Cu (copper) in Fm3̄m, No. 225, Mn solute atom at the (111) surface, Mn adatom at an hcp hollow site on the terrace, unreconstructed vicinal (557) surface, A-type steps, terrace width 12.4 Å, one Mn per 7.6 Å of step length; DFT-PBEsol; local magnetic moment on Mn: 4.2 μB